Simulation summary

Formula, Space group, System, Theory, Calculated band gap [eV]
ordered CoPSe₀.₂₅S₀.₇₅, No. 146, +2.4% biaxial strain in the (10-10) plane, GW (G₀W₀@r²SCAN), 1.72